Crystal  Space group  Case  Theory  Result
trigonal NbW2MoSe8  No. 156  substitutional I on the Se site (site 4 of 8), 1 in 24  PBE+D3(BJ)  unit-cell parameter a 3.320 Å; length of lattice vector c 25.50 Å; average distance from the dopant site to its 3 nearest neighbors 2.781 Å; change in cell volume per atom 0.717 %
rhombohedral Pt3CuAl4  No. 146  substitutional Li on the Cu site, 1 in 4  r²SCAN  unit-cell parameter a 6.853 Å; length of lattice vector c 8.441 Å; average distance from the dopant site to its 7 nearest neighbors 2.649 Å; change in cell volume per atom 0.318 %